Calculations on Ba₃ZnN₂O [P4/mmm, #123] with DFT (PBEsol) (remark: without LO-TO splitting) yield a highest phonon wavenumber at q = 0 (without LO–TO splitting) of 641 1/cm. Calculations on Sr₃Al₂As₄ [C2/c, #15] (at 1 gigapascals) with HSEsol yield a calculated minimum direct band gap of 1.715 eV. With HSE06+BSE, we obtain for Na2ZrF6 [P-62m] a binding energy E_b of the lowest-energy direct exciton of 2.556 eV, an energy of the lowest optically active exciton of 7.391 eV and a RI at 589 nm (incl. excitons) of 1.620. With DFT (LDA), we obtain for PbSi₃CGe₃ [Amm2, #38] a density of states within about 0.2 eV of the Fermi energy of 0.269 states/eV per atom. With optB88-vdW, we obtain for InAl4GaN6 [Cm] an electron band mass of 0.28 mₑ. With hybrid DFT (HSE06), we obtain for Tl2HgSiSe4 [I-42m] (+1.5% biaxial strain in the (100) plane) a volume per atom of 28.6 Å³ per atom. Calculations on ScGaAl2N4 [Cm] (-2% uniaxial strain along [001]) with DFT (PBEsol) yield a calculated minimum direct band gap of 3.362 eV. With CHGNet 0.3.0 (machine-learned potential), we obtain for B20 PtAl [P2₁3, #198] (under biaxial strain of -1.6% in the (111) plane) a volume per atom of 14.8 Å³ per atom. Calculations on Ti3S5Se [R3] with HSE06+D3(BJ) yield a volume per atom of 18.3 Å³ per atom. Calculations on Ag₂CdGeS₂Se₂ [C2, #5] with DFT (PBEsol) yield a volume per atom of 23.9 Å³ per atom. Calculations on Hf3ZnAl2 [P4/mmm] with DFT (r2SCAN) yield a basal-plane ρ_e-ph at 300 K of 27.36 uOhm cm, a c-axis electron-phonon resistivity at 300 K of 60.69 uOhm cm, a λ of 0.734 and an electronic mean free path ℓ at 300 K of 3.478 nm. Calculations on Na₂PbOTe [P4/mmm, #123] with DFT (r2SCAN) yield an E_form of -1.15 eV atom⁻¹. With HSE06+D3(BJ), we obtain for NbOCl2Br [C2/m] (at 2 GPa) (remark: without LO-TO splitting) a highest phonon wavenumber at q = 0 (without LO–TO splitting) of 429 1/cm. With MS-PBEl, we obtain for MgCd₂S₂Se [Imm2, #44] an E_form of -0.86 eV atom⁻¹. With SevenNet-0 (machine-learned potential), we obtain for Sr₂H₂O₂ClBr [P3m1, #156] (remark: without LO-TO splitting) a highest phonon wavenumber at q = 0 (without LO–TO splitting) of 3654 1/cm. With OFR2, we obtain for La2SbSe [R-3m] an E_form of -1.80 eV atom⁻¹. With DFT (PBEsol), we obtain for Cs2CdO2 [I4/mmm] a lowest optical phonon frequency at Γ (imaginary shown as negative) of 46.72 1/cm, a mean electronic dielectric constant ε_∞ of 3.452, an average κ_L at 300 K of 1.063 W/m·K, a lattice contribution to the thermal conductivity normal to the c axis at 300 K of 0.868 W/m·K, a lattice contribution to the c-axis thermal conductivity at 300 K of 1.454 W/m·K and a κ_l,avg (300 K, no isotope scattering) of 1.064 W/m·K. Calculations on CrRh4 [I4/m] (+1% uniaxial strain along [100], other dimensions held) with WC yield a calculated E_g of 0.00 eV. With DFT (r2SCAN), we obtain for CaSiTeO₆ [P-6c2, #188] (+4.5% uniaxial deformation along [0001], cell otherwise fixed) a mean nearest-neighbour distance of 1.892 angstrom, a minimum first-shell distance around Te of 1.927 angstrom and a maximum distance from Te to its first-shell neighbors of 1.927 angstrom. Calculations on Sc2P [P4/nmm] (on the lattice of Sc2As) with hybrid DFT (HSE06) yield a density of states within about 0.2 eV of the Fermi energy of 0.615 states/eV per atom. Calculations on HfNb3V2N6 [P3m1] with DFT (LDA) yield a density of states within about 0.4 eV of the Fermi energy of 0.338 states/eV per atom. With DFT (PBEsol), we obtain for Ti₂Cu₂InGa [P-6m2, #187] (keeping the Ti₂Pd₂InGa lattice) a (ρλ)_c of 5.257 10⁻¹⁶ Ω m². Calculations on AuPdSb [F-43m, #216] with PET-OMat-S (machine-learned potential) yield a volume per atom of 21.9 Å³ per atom. With DFT (LDA), we obtain for V₂Se₅ [C2/c, #15] a magnetic moment of 0.15 μ_B/atom.